Computed values

1. C13H13NO3S (P21): r2SCAN meta-GGA r2SCAN band gap without spin-orbit coupling 3.79 eV